First-principles data

According to GGA-PBEsol, the (010) surface of I1 Mg1 Sb1 Se2 [C2/m] (8.1 Å thick film) has an E_surf of 0.35 J m-2.

According to MACE-MPA-0 (machine-learned potential), the (101) surface of Ba4SnP [P4/mmm] (18.2 Å film) has an E_surf of 0.22 J m-2.

According to LDA, the (101) surface of Nb1 Rh1 [P4/mmm] (4.6 Å thick film) (remark: doubtful: it includes the strain energy of another functional's geometry) has an E_surf of 2.47 J m-2.

According to vdW-DF-C09, the (100) surface of Pt6Ag5 [C2/m] (14.7 Å film) (remark: doubtful: it includes the strain energy of another functional's geometry) has an E_surf of 2.35 J m-2.

According to GGA-PBEsol, the (100) surface of Ag3 In1 [Pmmn] (7.1 Å thick film) has an E_surf of 0.88 J m-2.

According to GGA-PBEsol, the (100) surface of Cd1 Mg1 S2 [Pna2_1] (7.1 Å thick film) has an E_surf of 0.47 J m-2.

According to vdW-DF3-opt2, the (10-10) surface of Co3 Sn1 Ta2 [P6_3/mmc] (12.9 Å thick film) (remark: doubtful: it includes the strain energy of another functional's geometry) has an E_surf of 3.02 J m-2.

According to GGA-PBEsol, the (100) surface of Ge2 V1 [I4/mmm] (6.5 Å thick film) has an E_surf of 1.98 J m-2.